Computed values

According to r2SCAN meta-GGA, Co4Mn3Ge [I4/mmm, tetragonal] has a density of 8.55 g/cm³, an energy above competing phases of 37 meV/atom, a cohesive energy of 4.25 eV/atom and a states at Fermi level of 0.63 per eV per atom.
According to r2SCAN+rVV10, Bi7CoSc [C2/m, monoclinic] has a density of 9.57 g/cm³, an energy above competing phases of 100 meV/atom, a cohesive energy of 3.10 eV/atom and a states at Fermi level of 0.36 per eV per atom.
According to r2SCAN+U, Mn2O3 [C2/c, monoclinic] has a density of 5.06 g/cm³. Experiment gives Mn2O3 (α, Ia-3) a density of 4.89 g/cm³ (298 K).
At the DFT (PBEsol) level, Ca3NiSi6 [P-3m1] shows a density of 2.89 g/cm³, an energy above competing phases of 24 meV/atom and a states at Fermi level of 0.28 per eV per atom.
According to r2SCAN meta-GGA, GaSb3O6 [P-1, triclinic] has a density of 5.30 g/cm³, an energy above competing phases of 12 meV/atom and a cohesive energy of 4.32 eV/atom.
At the r2SCAN meta-GGA level, CaCO3 [P212121, orthorhombic] shows a density of 3.20 g/cm³, an energy above competing phases of 259 meV/atom and a cohesive energy of 5.82 eV/atom. In the lab, CaCO3 (R-3c) shows a cohesive energy of 2849.3 kJ/mol (298.15 K, enthalpy of atomisation at 298 K). In the lab, CaCO3 (calcite, R-3c) shows a density of 2.71 g/cm³ (298 K).
According to r2SCAN meta-GGA, GaBiO3 [Pnma, orthorhombic] has a density of 9.30 g/cm³, an energy above competing phases of 74 meV/atom and a cohesive energy of 4.36 eV/atom.
According to r2SCAN meta-GGA, MoSr3Te5 [P63/mcm, hexagonal] has a density of 5.87 g/cm³, an energy above competing phases of 184 meV/atom, a cohesive energy of 3.76 eV/atom and a states at Fermi level of 0.06 per eV per atom.
According to r2SCAN+U, LiVP2O7 [C2] has a density of 3.31 g/cm³ and an energy above competing phases of 8 meV/atom.
At the r2SCAN+rVV10 level, NbAuS2 [R-3m, rhombohedral] (non-spin-polarized) shows a density of 7.94 g/cm³, a cohesive energy of 5.02 eV/atom and a states at Fermi level of 0.378 per eV per atom.
According to r2SCAN meta-GGA, Ti5Ge [P21/m, monoclinic] has a density of 5.21 g/cm³, an energy above competing phases of 54 meV/atom, a cohesive energy of 4.83 eV/atom and a states at Fermi level of 0.72 per eV per atom.
At the r2SCAN meta-GGA level, Nb2Cr4C3 [P-3m1] shows a density of 6.90 g/cm³, an energy above competing phases of 218 meV/atom, a cohesive energy of 5.59 eV/atom and a states at Fermi level of 0.31 per eV per atom.
According to r2SCAN meta-GGA, Sr2IrSiSe6 [P-1] has a density of 5.22 g/cm³, an energy above competing phases of 71 meV/atom and a cohesive energy of 4.24 eV/atom.
According to r2SCAN+U, Mo2O3 [Pbcn, orthorhombic] has a density of 6.86 g/cm³ and an energy above competing phases of 20 meV/atom.
At the r2SCAN+rVV10 level, NbP2Se7 [Pbam, orthorhombic] shows a density of 4.46 g/cm³, an energy above competing phases of -4 meV/atom and a cohesive energy of 3.64 eV/atom.
At the r2SCAN meta-GGA level, ZnTa [Pmna, orthorhombic] shows a density of 13.15 g/cm³, an energy above competing phases of 32 meV/atom, a cohesive energy of 4.83 eV/atom and a states at Fermi level of 0.52 per eV per atom.